{"formula": "low-density amorphous InGaZnO4 (5.24 g/cm³)", "case": "O atom (bonded to 2 In, 1 Ga and 1 Zn; 2.90 Å from the defect) at an O vacancy holding two H (charge +2; as one H on metal and a hydroxyl; the missing O was bonded to 2 In and 2 Zn; nearest metals In at 2.0 Å, In at 2.2 Å, Zn at 2.2 Å, Zn at 2.3 Å and Ga at 3.4 Å)", "xc": "LAK on r²SCAN geometries", "remark": "such values missed their lab check; a learned potential made the glass", "quadrupole coupling C_Q of ¹⁷O [MHz]": 1.57}
{"formula": "HfF4 adsorbed on dehydrated a-SiO2 with strained, exposed Si sites and a free OH density of 1.4 nm⁻²", "case": "molecular adsorption, coverage 0.69 nm⁻²", "xc": "ωB97M-V//r²SCAN+rVV10", "remark": "the same calculation in r2SCAN+rVV10 missed its lab check; partly dissociated, with a bond stretched by over 18%; one small patch, and a learned potential made the glass; the surface is metastable, as it has a lower form; at best metastable, as a reacted form is lower in r2SCAN+rVV10", "adsorption energy (negative if bound) [eV]": -2.62}
{"formula": "amorphous HfO2 surface with an OH density of 6.7 nm⁻²", "case": "reaction C3H7Cl2OSi* + H2O → C3H8Cl2OSi + OH* at a full inhibitor layer of trichloro(propyl)silane (bound by Si(nPr)Cl3 + H* → SiC3H7Cl2* + HCl; 2.5 per nm²), surface cell area 1.19 nm², p = 10 Pa", "xc": "transition-state theory on r²SCAN+rVV10", "remark": "this method missed its lab check on layers' densities and losses; one patch of a glass that a learned potential made", "log10 of the rate constant of desorption of the gaseous product in s⁻¹ (250 °C)": 11.4, "log10 of the reaction probability per collision (250 °C)": -6.8}
{"formula": "pristine Ru(0001)", "case": "reaction Ru(EtCp)(dmpd) → C14H19Ru* + H* (by C-H scission; Ru(EtCp)(dmpd) = (2,4-dimethylpentadienyl)(ethylcyclopentadienyl)ruthenium) at a full inhibitor layer of butanal (bound by butanal → C4H7O* + ½ H2; 3.8 per nm²), less one molecule per cell,, surface cell area 1.57 nm², p = 10 Pa", "xc": "transition-state theory on optB88-vdW//r²SCAN+rVV10", "remark": "not checked against measurements; assumes that the H is carried off; with estimated vibrations", "log10 of the net rate per site in s⁻¹, ignoring competing reactions (150 °C)": 3.1, "log10 of the net rate per site in s⁻¹, ignoring competing reactions (250 °C)": 2.3, "log10 of the net rate per site in s⁻¹, ignoring competing reactions (350 °C)": 1.8}
{"formula": "B4 zinc(II) oxide", "case": "Ag incorporated on the Zn sublattice (Ag_Zn), charge +1, spin 1, about Cs symmetry, nucleus: Zn with 4 O at 1.95 to 2.01 Å, 3.41 Å from the atom with the most spin, mean of 2 alike", "xc": "DFT-HSE06", "remark": "the isotropic part lacks core polarization", "isotropic ⁶⁷Zn hyperfine coupling a [MHz]": -5.88, "axial ⁶⁷Zn hyperfine coupling b (A∥ = a + 2b) [MHz]": -0.63}